DFT results

Formula, Space group, System, Method, Remark, Result
GaN, -, "O in an interstitial position (O_i), charge -1, spin 1/2, about Cs symmetry, nucleus: N with 4 Ga at 1.91 to 2.00 Å, 2.55 Å from the atom with the most spin", PBEsol on HSE06 geometries, this charge is never the stable one, a_iso(¹⁴N) 26.2 MHz; ¹⁴N anisotropic hyperfine constant b (A∥ = a + 2b) 4.99 MHz; quadrupolar coupling constant C_Q for nitrogen-14 -0.43 MHz; site spin magnetisation (Voronoi-cell integration) 0.100 electrons
beta-Si3N4, P63/m, "vacancy of N next to a vacancy of Si, charge +1, spin 1, on the N site with 3 Si at a mean 1.73 Å, about C1 symmetry, nucleus: N with 2 Si at 1.64 Å, 3.09 Å from the atom with the most spin", HSE06, -, a_iso(¹⁴N) 12.2 MHz; ¹⁴N anisotropic hyperfine constant b (A∥ = a + 2b) 2.45 MHz; quadrupolar coupling constant C_Q for nitrogen-14 -1.02 MHz; EFG asymmetry parameter η 0.35; site spin magnetisation (Voronoi-cell integration) 0.120 electrons; PAW-sphere s spin population of the atom 0.010 electrons